DFT results

HSE06 on r2SCAN geometries gives an O atom (bonded to 1 In, 1 Ga and 2 Zn; 3.81 Å from the defect) at interstitial H (charge +1; as a hydroxyl; nearest metals Ga at 2.4 Å, Ga at 2.5 Å, Ga at 2.5 Å, Zn at 2.6 Å and In at 3.1 Å) in non-crystalline In–Ga–Zn oxide with [In]:[Ga]:[Zn] = 1:3:2 (remark: such values missed their lab check; a learned potential made the glass) a ¹⁷O C_Q of -2.25 MHz.
LAK on r2SCAN geometries predicts that an O atom (bonded to 4 Zn at 1.92 to 2.32 Å) in non-crystalline In–Ga–Zn oxide with [In]:[Ga]:[Zn] = 1:3:6 (pristine, quenched model 8) (remark: such values missed their lab check; a learned potential made the glass) has a ¹⁷O C_Q of 2.26 MHz.
r2SCAN predicts that an O atom (bonded to 1 In, 2 Ga and 1 Zn; to 1 In, 1 Ga and 1 Zn without the defect; 3.44 Å from the defect) at an O vacancy holding one H (charge -1; as H on metal; the missing O was bonded to 2 Ga; nearest metals Ga at 1.9 Å, Ga at 2.3 Å, Zn at 2.6 Å, Ga at 2.9 Å and Zn at 3.0 Å) in non-crystalline In–Ga–Zn oxide with [In]:[Ga]:[Zn] = 1:4:1 (remark: such values missed their lab check; a learned potential made the glass; metals trap two of the electrons, and in HSE06 such forms are almost never as stable as charge +1) has a ¹⁷O C_Q of -1.68 MHz and a quadrupole asymmetry parameter η of 0.88.
HSE06 on r2SCAN geometries predicts that an O atom (bonded to 2 Ga and 1 Zn; 3.24 Å from the defect) at an O vacancy with two H 3.4 and 5.8 Å away (charge +2; as one H on metal and a hydroxyl; the missing O was bonded to 2 Ga and 1 Zn; the metals nearest to the vacant site are Ga at 1.7 Å, Ga at 2.0 Å, Zn at 2.2 Å, Ga at 3.3 Å and Zn at 3.4 Å) in a-GaZnO (Ga:Zn = 2:1) (remark: such values missed their lab check; a learned potential made the glass; includes a lasting rearrangement of the glass) has a ¹⁷O C_Q of 6.04 MHz.
r2SCAN with semicore states predicts that an O atom (bonded to 2 In and 1 Ga at 1.81 to 2.12 Å) in amorphous In-Ga-Zn oxide (In:Ga:Zn = 1:2:1) (defect-free, quenched sample 7) (remark: such values missed their lab check; a learned potential made the glass) has a ¹⁷O C_Q of 5.17 MHz.
r2SCAN gives an O atom (bonded to 2 In and 2 Ga; to 1 In and 2 Ga without the defect; 3.91 Å from the defect) at an O vacancy holding one H (charge -1; as H on metal; the missing O was bonded to 1 In and 2 Ga; nearest metals Ga at 2.0 Å, Ga at 2.2 Å, In at 2.3 Å, In at 2.8 Å and In at 3.5 Å) in a-InGaO (In:Ga = 1:1) (remark: such values missed their lab check; a learned potential made the glass; metals trap two of the electrons, and in HSE06 such forms are almost never as stable as charge +1; includes a lasting rearrangement of the glass) a ¹⁷O C_Q of 3.22 MHz and a quadrupole asymmetry parameter η of 0.52.
r2SCAN with semicore states predicts that an O atom (bonded to 1 In and 2 Ga at 1.85 to 2.17 Å) in non-crystalline In–Ga–Zn oxide with [In]:[Ga]:[Zn] = 3:2:1 (pristine, quenched model 7) (remark: such values missed their lab check; a learned potential made the glass) has a ¹⁷O C_Q of 5.38 MHz.
LAK on r2SCAN geometries gives an O atom (bonded to 4 In; 2.42 Å from the defect) at an O vacancy (charge +2; the missing O was bonded to 4 In; nearest metals In at 2.2 Å, In at 2.4 Å, In at 2.7 Å, In at 2.7 Å and In at 3.3 Å) in a-InGaO (In:Ga = 3:1) (remark: such values missed their lab check; a learned potential made the glass; includes a lasting rearrangement of the glass) a ¹⁷O C_Q of -1.80 MHz.
LAK on r2SCAN geometries predicts that an O atom (bonded to 3 Ga; 3.16 Å from the defect) (the higher in coupling of 2 such) at interstitial H (charge -1; as a hydroxyl; nearest metals Ga at 2.3 Å, Ga at 2.8 Å, Ga at 2.8 Å, Ga at 2.8 Å and Ga at 3.2 Å) in amorphous In-Ga oxide (In:Ga = 1:5) (remark: such values missed their lab check; a learned potential made the glass; the structure isn't a minimum in HSE06; metals trap two of the electrons, and in HSE06 such forms are almost never as stable as charge +1) has a ¹⁷O C_Q of 5.03 MHz.
HSE06 on r2SCAN geometries gives an O atom (bonded to 3 In and 1 Ga; 2.34 Å from the defect) at an O vacancy (charge 0; the missing O was bonded to 2 In and 1 Ga; nearest metals Ga at 1.5 Å, In at 2.4 Å, In at 2.5 Å, Zn at 2.9 Å and Ga at 2.9 Å) in non-crystalline In–Ga–Zn oxide with [In]:[Ga]:[Zn] = 2:3:1 (remark: such values missed their lab check; a learned potential made the glass) a ¹⁷O C_Q of -3.62 MHz.
HSE06 on r2SCAN geometries predicts that an O atom (bonded to 3 In and 1 Zn; 2.76 Å from the defect) at an O vacancy (charge +2; the missing O was bonded to 2 In and 2 Zn; nearest metals Zn at 2.1 Å, In at 2.4 Å, Zn at 2.5 Å, In at 2.7 Å and In at 3.2 Å) in a-InZnO (In:Zn = 2:1) (remark: such values missed their lab check; a learned potential made the glass) has a ¹⁷O C_Q of -2.49 MHz.
r2SCAN with semicore states predicts that an O atom (bonded to 2 In and 1 Ga at 1.86 to 2.19 Å) in non-crystalline In–Ga–Zn oxide with [In]:[Ga]:[Zn] = 3:1:1 (pristine, quenched model 6) (remark: such values missed their lab check; a learned potential made the glass) has a ¹⁷O C_Q of 5.16 MHz.
LAK on r2SCAN geometries predicts that an O atom (bonded to 4 Zn at 1.95 to 1.99 Å) in a-GaZnO (Ga:Zn = 1:5) (pristine, quenched model 4) (remark: such values missed their lab check; a learned potential made the glass) has a ¹⁷O C_Q of 1.22 MHz.
r2SCAN predicts that an O atom (bonded to 2 In and 1 Zn; 2.80 Å from the defect) at interstitial H (charge -1; as H on metal; nearest metals In at 1.8 Å, Zn at 2.2 Å, In at 2.8 Å, In at 3.2 Å and In at 3.2 Å) in non-crystalline In–Ga–Zn oxide with [In]:[Ga]:[Zn] = 10:1:1 (remark: such values missed their lab check; a learned potential made the glass; usually not the lowest form at this charge; includes a lasting rearrangement of the glass) has a ¹⁷O C_Q of 4.98 MHz and a quadrupole asymmetry parameter η of 0.41.
r2SCAN predicts that an O atom (bonded to 4 In; 2.70 Å from the defect) at interstitial H (charge -1; as H on metal; nearest metals Zn at 1.8 Å, In at 2.0 Å, Zn at 2.8 Å, Zn at 3.0 Å and In at 3.0 Å) in a-InZnO (In:Zn = 1:2) (remark: such values missed their lab check; a learned potential made the glass; usually not the lowest form at this charge; the sign means little, as η is near 1) has a ¹⁷O C_Q of -1.83 MHz and a quadrupole asymmetry parameter η of 0.96.
r2SCAN with semicore states gives an O atom (bonded to 1 Ga and 3 Zn at 1.87 to 2.13 Å) in a-GaZnO (Ga:Zn = 1:1) (pristine, quenched model 5) (remark: such values missed their lab check; a learned potential made the glass) a ¹⁷O C_Q of -3.79 MHz.
LAK on r2SCAN geometries gives an O atom (bonded to 3 Ga; to 2 Ga and 1 Zn without the defect; 2.44 Å from the defect) at an O vacancy (charge +2; the missing O was bonded to 1 Ga and 2 Zn; nearest metals Zn at 1.9 Å, Ga at 2.2 Å, Zn at 2.6 Å, Ga at 3.2 Å and Ga at 3.9 Å) in a-GaZnO (Ga:Zn = 1:2) (remark: such values missed their lab check; a learned potential made the glass; includes a lasting rearrangement of the glass) a ¹⁷O C_Q of 4.99 MHz.
LAK on r2SCAN geometries predicts that an O atom (bonded to 2 In and 2 Ga; 3.91 Å from the defect) at an O vacancy (charge +2; the missing O was bonded to 4 In; nearest metals In at 2.3 Å, In at 2.3 Å, In at 2.5 Å, In at 2.7 Å and Ga at 3.8 Å) in a-InGaO (In:Ga = 2:1) (remark: such values missed their lab check; a learned potential made the glass) has a ¹⁷O C_Q of -3.23 MHz.
LAK on r2SCAN geometries predicts that an O atom (bonded to 3 In and 1 Ga; 3.11 Å from the defect) at interstitial H (charge +1; as a hydroxyl; nearest metals Ga at 2.5 Å, In at 2.6 Å, Ga at 2.6 Å, In at 2.7 Å and In at 2.9 Å) in a-InGaO (In:Ga = 1:2) (remark: such values missed their lab check; a learned potential made the glass) has a ¹⁷O C_Q of 1.34 MHz.
r2SCAN gives an O atom (bonded to 1 Ga and 2 Zn; 3.09 Å from the defect) at two interstitial H from a split H2 (charge 0; as one H on metal and a hydroxyl; the metals nearest to either H are Zn at 1.6 Å, Ga at 2.5 Å, Zn at 2.5 Å, Ga at 3.2 Å and In at 3.7 Å) in amorphous InGaZnO4 of low density (4.75 g/cm³) (remark: such values missed their lab check; a learned potential made the glass) a ¹⁷O C_Q of 4.70 MHz and a quadrupole asymmetry parameter η of 0.77.
r2SCAN predicts that an O atom (bonded to 2 In and 2 Zn; 2.81 Å from the defect) at an O vacancy holding one H (charge -1; as H on metal; the missing O was bonded to 2 In and 2 Zn; nearest metals Zn at 1.8 Å, In at 1.9 Å, In at 1.9 Å, Zn at 2.5 Å and Zn at 3.1 Å) in non-crystalline In–Ga–Zn oxide with [In]:[Ga]:[Zn] = 5:1:6 (remark: such values missed their lab check; a learned potential made the glass; the structure isn't a minimum in HSE06; metals trap two of the electrons, and in HSE06 such forms are almost never as stable as charge +1) has a ¹⁷O C_Q of 1.72 MHz and a quadrupole asymmetry parameter η of 0.86.
r2SCAN gives an O atom (of a hydroxyl; neighbours Zn at 2.04 Å (which has 4 O), Zn at 2.16 Å (6 O), Zn at 2.19 Å (4 O); H at 0.964 Å; 0.96 Å from the defect) at interstitial H (charge -1; as a hydroxyl; nearest metals Zn at 2.5 Å, Zn at 2.7 Å, Zn at 2.8 Å, Zn at 2.8 Å and Ga at 3.0 Å) in non-crystalline In–Ga–Zn oxide with [In]:[Ga]:[Zn] = 1:1:4 (remark: such values missed their lab check; a learned potential made the glass; metals trap two of the electrons, and in HSE06 such forms are almost never as stable as charge +1) a ¹⁷O C_Q of -7.74 MHz and a quadrupole asymmetry parameter η of 0.45.
r2SCAN with semicore states predicts that an O atom (bonded to 4 In at 2.17 to 2.30 Å) in amorphous In2O3 (a-In2O3) (pristine, quenched model 5) (remark: such values missed their lab check; a learned potential made the glass) has a ¹⁷O C_Q of 1.97 MHz.
r2SCAN predicts that an O atom (bonded to 2 In and 2 Zn; 3.74 Å from the defect) at interstitial H (charge +1; as a hydroxyl; nearest metals Zn at 2.4 Å, In at 2.6 Å, In at 2.7 Å, In at 2.8 Å and Zn at 2.8 Å) in a-InZnO (In:Zn = 5:1) (remark: such values missed their lab check; a learned potential made the glass) has a ¹⁷O C_Q of -3.13 MHz and a quadrupole asymmetry parameter η of 0.84.
HSE06 on r2SCAN geometries predicts that an O atom (bonded to 2 In and 2 Zn; 3.57 Å from the defect) at an O vacancy (charge 0; the missing O was bonded to 3 In; nearest metals In at 1.9 Å, In at 2.0 Å, In at 2.6 Å, Ga at 2.7 Å and Ga at 3.2 Å) in amorphous In-Ga-Zn oxide (In:Ga:Zn = 2:1:3) (remark: such values missed their lab check; a learned potential made the glass) has a ¹⁷O C_Q of -2.02 MHz.
HSE06 on r2SCAN geometries predicts that an O atom (bonded to 2 In and 1 Ga; 2.63 Å from the defect) at an O vacancy holding two H (charge 0; as two H on metals; the missing O was bonded to 3 In and 1 Zn; nearest metals In at 2.2 Å, Zn at 2.2 Å, In at 2.3 Å, In at 2.5 Å and Ga at 3.2 Å) in amorphous In-Ga-Zn oxide (In:Ga:Zn = 4:1:1) (remark: such values missed their lab check; a learned potential made the glass) has a ¹⁷O C_Q of 3.22 MHz.
HSE06 on r2SCAN geometries gives an O atom (of a hydroxyl; neighbours Zn at 1.94 Å (which has 4 O), In at 2.07 Å (6 O); H at 1.001 Å; 1.0 Å from the defect) at interstitial H (charge +1; as a hydroxyl; nearest metals Zn at 2.4 Å, Zn at 2.5 Å, In at 2.6 Å, In at 2.9 Å and Zn at 2.9 Å) in a-InZnO (In:Zn = 1:3) (remark: such values missed their lab check; a learned potential made the glass; includes a lasting rearrangement of the glass) a ¹⁷O C_Q of -4.95 MHz and a quadrupole asymmetry parameter η of 0.86.
r2SCAN gives an O atom (bonded to 1 In and 3 Zn; 2.96 Å from the defect) (the higher in coupling of 2 such) at an O vacancy (charge +2; the missing O was bonded to 2 In and 2 Zn; nearest metals Zn at 2.3 Å, Zn at 2.4 Å, In at 2.4 Å, In at 2.7 Å and Zn at 2.9 Å) in a-InZnO (In:Zn = 1:5) (remark: such values missed their lab check; a learned potential made the glass; the sign means little, as η is near 1) a ¹⁷O C_Q of -1.27 MHz and a quadrupole asymmetry parameter η of 0.92.